Simulation summary

At the PET-OMat-S (machine-learned potential) level, AuSr6Ba2 (Fm-3m, no. 225) shows a lowest q = 0 optical phonon frequency ν_opt (minus sign if imaginary) of 33.59 cm-1. According to PBEsol, LaZnAsN (P63mc) has a lowest q = 0 optical phonon frequency ν_opt (minus sign if imaginary) of 57.17 cm-1. At the PBEsol level, RuTaGe (P-6m2, no. 187) shows a lowest q = 0 optical phonon frequency ν_opt (minus sign if imaginary) of 116.4 cm-1. According to PET-OMAD-S (machine-learned potential), Pd3Pt2Y (R-3m, no. 166) has a lowest q = 0 optical phonon frequency ν_opt (minus sign if imaginary) of 73.86 cm-1. According to PBEsol, KTlCdSnTe4 (I222) has a lowest q = 0 optical phonon frequency ν_opt (minus sign if imaginary) of 24.12 cm-1. At the MACE-MPA-0 (machine-learned potential) level, Zn3CdSe2Te2 (Cm, no. 8) shows a lowest q = 0 optical phonon frequency ν_opt (minus sign if imaginary) of 40.93 cm-1. At the PET-OMat-S (machine-learned potential) level, Al4Ni2HfY (Amm2, no. 38) shows a lowest q = 0 optical phonon frequency ν_opt (minus sign if imaginary) of 104.3 cm-1. According to PET-OMAD-S (machine-learned potential), V2Mo2Al3 (R-3m) has a lowest q = 0 optical phonon frequency ν_opt (minus sign if imaginary) of 143.7 cm-1. At the MACE-MPA-0 (machine-learned potential) level, Co2Fe6N (I4/mmm, no. 139) shows a lowest q = 0 optical phonon frequency ν_opt (minus sign if imaginary) of 100.9 cm-1. According to PBEsol, Al4Au3Ca2Si2 (Cmmm, no. 65) has a lowest q = 0 optical phonon frequency ν_opt (minus sign if imaginary) of 58.71 cm-1. At the PET-OMat-S (machine-learned potential) level, AgRh2Sc3 (P4/mmm, no. 123) shows a lowest q = 0 optical phonon frequency ν_opt (minus sign if imaginary) of 74.54 cm-1. According to PBEsol, TiMnFeCo (F-43m) has a lowest q = 0 optical phonon frequency ν_opt (minus sign if imaginary) of 199.6 cm-1. At the EAM (force field) level, Al2Cu4Ti3 (P-3m1, no. 164) shows a lowest q = 0 optical phonon frequency ν_opt (minus sign if imaginary) of 61.77 cm-1. At the PET-OMAD-S (machine-learned potential) level, MoW6 (C2/m, no. 12) shows a lowest q = 0 optical phonon frequency ν_opt (minus sign if imaginary) of 91.70 cm-1. At the PBEsol level, Zn2Ni3Hf (P-3m1, no. 164) shows a lowest q = 0 optical phonon frequency ν_opt (minus sign if imaginary) of 46.87 cm-1. According to MACE-MPA-0 (machine-learned potential), LaRhNiAl2 (P4/nmm) has a lowest q = 0 optical phonon frequency ν_opt (minus sign if imaginary) of 63.03 cm-1.